Calculated properties

| compound | symmetry | case | functional | remark | result |
|---|---|---|---|---|---|
| cubic CaF2 | - | La–Y defect pair (La(Ca)–Y(Ca)) | r2SCAN | the host may rearrange around La_Ca–Y_Ca(-1); the host may rearrange around La_Ca–Y_Ca(-2); at or just beyond a band edge in HSE06 | transition level above valence band (-1/-2) 8.35 eV |
| MgO | - | B–N defect pair (B(Mg)–N(O)) | r2SCAN | - | transition level above valence band (0/-2) 5.40 eV |
| Zr(PO4)F | C2/c | Zr self-interstitial | r²SCAN with HSE06 band edges | further charges may be stable | transition level above valence band (+1/0) 5.59 eV; transition level below conduction band (+1/0) 0.54 eV |
| BaGe2O5 | Cmce | La at the Ba position | r²SCAN with HSE06 band edges | - | transition level above valence band (+1/0) 3.88 eV; transition level below conduction band (+1/0) 0.02 eV |
| ferroelectric LiNbO3 | R3c | Y at the Nb position | HSE06 | - | transition level above valence band (+4/+2) 1.19 eV; transition level below conduction band (+4/+2) 3.94 eV; transition level above valence band (+2/-2) 1.44 eV; transition level below conduction band (+2/-2) 3.68 eV |
| o-HfO2 | Pca21 | Si–O defect pair (Si(Hf)–O(i)) | PBE0 | - | transition level above valence band (+2/+1) 1.47 eV; transition level above valence band (+1/0) 1.59 eV; transition level above valence band (0/-2) 2.71 eV |
| AlN | - | Be–H defect pair (Be(Al)–H(i)) | HSE06 | - | transition level above valence band (0/-2) 4.44 eV; transition level below conduction band (0/-2) 1.16 eV |
| monoclinic ZrO2 | P21/c | Ca–Sr defect pair (Ca(Zr)–Sr(Zr)) | HSE06 | the host may rearrange around Ca_Zr–Sr_Zr(0); the host may rearrange around Ca_Zr–Sr_Zr(-2) | transition level above valence band (0/-2) 1.40 eV; transition level below conduction band (0/-2) 3.81 eV |